Simulation summary

| Crystal | Symmetry | System | Method | Mean density of states in a window of roughly ±0.2 eV centred on E<sub>F</sub> [states/eV per atom] |
|---|---|---|---|---|
| Ta<sub>2</sub>AsP(010) surface | Imm2 | 10.1 Å thick | LDA | 0.482 |
| nickel monoxide (NiO) | - | thin (001)-oriented layer, roughly 8 Å in thickness, outermost Ni sites occupied by Cd | PBE | 0.476 |
| 2H-tantalum disulphide | - | two-dimensional (2D) nanosheet, 4 ML | LDA | 0.743 |
| ZrMoN<sub>2</sub> | P-6m2 | - | LDA | 0.269 |